Task: estimate the r2SCAN meta-GGA result for a Zn atom (bonded to 4 O; to 5 O without the defect; 3.90 Å from the defect) at interstitial H (charge -1; as H on metal; nearest metals Zn at 1.7 Å, Zn at 1.7 Å, Zn at 2.6 Å, In at 2.6 Å and In at 3.3 Å) in amorphous In-Zn oxide (In:Zn = 1:5) (remark: such values missed their lab check; a learned potential made the glass; usually not the lowest form at this charge).
Answer: ⁶⁷Zn C_Q -14.4 MHz and asymmetry parameter η of the electric field gradient tensor 0.78